{"formula": "Si-terminated fluorite CoSi2(100) with one adsorbed Cl atom per cell", "case": "113 Å² surface cell", "xc": "PBEsol + Boltzmann transport", "remark": "the same calculation in r2SCAN missed its lab check on pure metals; the bare face reconstructs in this cell", "diffuseness 1 - p of electron scattering (share of drift momentum lost, 0 if specular)": 0.664, "added resistivity times thickness per surface of a thick film [μΩ cm nm]": 10.98, "diffuse-scattering cross-section per defect [Å²]": 3.2, "rise in resistivity times thickness over the clean surface's, scaled to one defect per nm² [μΩ cm nm]": 0.53}
{"formula": "conversion of Ru(acac)3 adsorbed on Ru(10-11) to surface-bound Ru(CH3C(O)CHC(CH2)O)(acac)2 plus one hydrogen adatom", "case": "acac: acetylacetonate", "xc": "harmonic transition-state theory on optB88-vdW//rev-vdW-DF2", "remark": "the same calculation in rev-vdW-DF2 missed its lab check on barriers; close to its periodic image, so may depend on the cell's size; the barrier may be far too high, as the path may not begin at the reactant's lowest pose", "log10 of the forward rate constant in s⁻¹ (200 °C)": 9.0, "log10 of the forward rate constant in s⁻¹ (300 °C)": 9.7, "log10 of the forward rate constant in s⁻¹ (400 °C)": 10.3, "log10 of the backward rate constant in s⁻¹ (300 °C, per site at unit coverages)": 3.6}
{"formula": "P21/c-phase HfO2 with 12.5% of cation sites Gd, 6.25% of cation sites Ce and 3.12% of O sites vacant to compensate charge", "case": "stress-free, one quasi-random Hf26Gd4Ce2O62 cell", "xc": "r²SCAN", "remark": "not checked against measurements", "mean optical permittivity": 4.56}
{"formula": "ZrO2 in the amorphous state", "case": "one Ne atom", "xc": "transition-state theory on r2SCAN on r2SCAN+rVV10 geometries", "remark": "not checked against measurements; a learned potential made the glass; uncertain by an order of magnitude or more; a real film may be far more permeable", "log10 of the permeability in mol/(m s Pa) (dilute gas, 25 °C, median over 5 cells)": -67.3, "log10 of the permeability in mol/(m s Pa) (dilute gas, 200 °C, median over 5 cells)": -47.5, "log10 of the permeability in mol/(m s Pa) (dilute gas, 400 °C, median over 5 cells)": -37.5}
{"formula": "a-InGaZnO4 (low density, 5.24 g/cc)", "case": "Zn atom (bonded to 3 O; to 4 O without the defect; 2.18 Å from the defect) at an O vacancy (charge 0; the missing O was bonded to 2 Ga and 1 Zn; nearest metals Ga at 1.4 Å, Ga at 1.6 Å, Zn at 2.2 Å, Ga at 3.3 Å and In at 3.3 Å)", "xc": "r²SCAN", "remark": "not checked against measurements; a learned potential made the glass; with the core hole its sign may differ", "initial-state Zn 1s binding-energy shift (relative to its element's mean in the defect-free film) [eV]": 0.73, "initial-state Zn 1s binding-energy shift (relative to the same atom without the defect) [eV]": 0.96}
{"formula": "clean MgO(100) surface", "case": "reaction Mg(CH3COO)2* + 2 H* (on O) → Mg vacancy holding 2 H + Mg(CH3COO)2(g) at a top Mg atom (originally bonded to 5 O), 1.41 nm² cell", "xc": "RPBE//r2SCAN+rVV10", "remark": "not checked against measurements; a state may be metastable", "desorption energy of the etch product [eV]": 1.29}
{"formula": "InP (F-43m) with Be on 3.12% of the In sites (6.1×10²⁰ cm⁻³)", "case": "periodic array of neutral dopants, at the undoped r2SCAN+rVV10 lattice, no spin-orbit coupling", "xc": "LAK on r2SCAN geometries", "remark": "the same calculation in HSE06 missed its lab check", "theoretical change in the band gap on doping (between the host-like band edges) [eV]": -0.006}
{"formula": "gaseous TaOI", "case": "name: iodooxotantalum", "xc": "CCSD(T)//ωB97X-D3(BJ)", "remark": "not checked against measurements; a ground state's spin is unsure; probably a little low, as the bonds to iodine come out too short", "vertical electron affinity [eV]": 1.90}
{"formula": "amorphous Al2O3 surface at a coverage of 7.2 OH per nm²", "case": "C atom (in C3H7Cl2Si; bonded to 2 H and 2 C) of reacted Si(nPr)Cl3 (split into C3H7Cl2Si (on O) and Cl (with no bond to the surface)), coverage 0.90 per nm²", "xc": "r2SCAN on r2SCAN+rVV10 geometries", "remark": "one small patch, and a learned potential made the glass; the surface is metastable, as it has a lower form; other products may be lower", "Bader charge of C (ground state) [e]": 0.05, "Bader charge of C (with the core hole, counting its charge) [e]": -1.07, "adsorbate's gain of Bader electrons with the core hole (which overstates the charge transfer)": 0.06}
{"formula": "gas-phase formation of TaF4I and AlFI2 from TaF5 and AlI3 via ligand exchange", "xc": "collision-limit rate theory on CCSD(T)//ωB97X-D3(BJ)", "remark": "not checked against measurements; no saddle was found, and the real rate may be far lower", "log10 of an upper bound on the rate constant in cm³ molecule⁻¹ s⁻¹ (100 °C, high-pressure limit)": -10.6, "log10 of an upper bound on the rate constant in cm³ molecule⁻¹ s⁻¹ (200 °C, high-pressure limit)": -10.3, "log10 of an upper bound on the rate constant in cm³ molecule⁻¹ s⁻¹ (300 °C, high-pressure limit)": -10.0, "log10 of an upper bound on the rate constant in cm³ molecule⁻¹ s⁻¹ (400 °C, high-pressure limit)": -9.9}
{"formula": "Ca and Zr co-doped wurtzite GaN (8.33% and 8.33% of cation sites, respectively)", "case": "(0001) film at -2% biaxial strain, one quasi-random Ga40Ca4Zr4N48 cell", "xc": "r2SCAN+rVV10", "mean Bader charge of Ga [e]": 1.65, "mean Bader charge of Ca [e]": 1.45, "mean Bader charge of Zr [e]": 2.30, "mean Bader charge of N [e]": -1.69}
{"formula": "gaseous CrF3⁺", "case": "triplet, cation of: chromium trifluoride", "xc": "ωB97X-D3(BJ)", "Cr-F distance (center to ligand) [Å]": 1.653, "F-Cr-F angle [degrees]": 120}